Nb2Ta2ZrN5 (No. 160)
functional: PET-OMat-S (machine-learned potential)
lowest optical phonon frequency at Γ (imaginary shown as negative): 74.92 cm⁻¹

cubic perovskite barium titanate
functional: PET-OMat-S (machine-learned potential)
lowest optical phonon frequency at Γ (imaginary shown as negative): -253.8 cm⁻¹

Cu3V13 (No. 123)
functional: MACE-MPA-0 (machine-learned potential)
lowest optical phonon frequency at Γ (imaginary shown as negative): 51.04 cm⁻¹

SiGe (No. 164), biaxial ε∥ = -1.2%, (0001) plane
functional: Tersoff (force field)
lowest optical phonon frequency at Γ (imaginary shown as negative): 87.60 cm⁻¹

Al6NbTi (No. 65)
functional: optB88-vdW
lowest optical phonon frequency at Γ (imaginary shown as negative): 154.5 cm⁻¹

alpha-hafnium
functional: r2SCAN meta-GGA
lowest optical phonon frequency at Γ (imaginary shown as negative): 87.91 cm⁻¹

InAlSb2 (P-4m2)
functional: revPBE
lowest optical phonon frequency at Γ (imaginary shown as negative): 51.47 cm⁻¹

CuAl (No. 123), biaxial ε∥ = +1%, (110) plane
functional: r2SCAN meta-GGA
lowest optical phonon frequency at Γ (imaginary shown as negative): 231.0 cm⁻¹

rhombohedral BiBa2SbO6
functional: MACE-MPA-0 (machine-learned potential)
lowest optical phonon frequency at Γ (imaginary shown as negative): 43.97 cm⁻¹

PaYO4 (No. 141), biaxial ε∥ = +3%, (001) plane
functional: r2SCAN meta-GGA
lowest optical phonon frequency at Γ (imaginary shown as negative): 123.1 cm⁻¹
average electronic part of the relative permittivity: 5.035
n∞ (orientational average): 2.244
extraordinary minus ordinary refractive index: 0.009

PtCoFe2B2 (No. 42)
functional: MACE-MPA-0 (machine-learned potential)
lowest optical phonon frequency at Γ (imaginary shown as negative): 41.10 cm⁻¹

Ag7In5 (Imm2)
functional: PET-OMat-S (machine-learned potential)
lowest optical phonon frequency at Γ (imaginary shown as negative): 20.51 cm⁻¹

PbGeCTe (No. 160)
functional: rVV10
lowest optical phonon frequency at Γ (imaginary shown as negative): 48.09 cm⁻¹

WTiO5 (No. 107)
functional: PET-OMAD-S (machine-learned potential)
lowest optical phonon frequency at Γ (imaginary shown as negative): -179.1 cm⁻¹

AlGaO3 (R3c), +2% biaxial strain in the (11-20) plane, other dimensions held
functional: DFT (PBEsol)
lowest optical phonon frequency at Γ (imaginary shown as negative): 174.3 cm⁻¹
average electronic part of the relative permittivity: 3.891
n∞ (orientational average): 1.973

HfZr3N4 (Pm-3m)
functional: DFT (PBEsol)
lowest optical phonon frequency at Γ (imaginary shown as negative): 167.0 cm⁻¹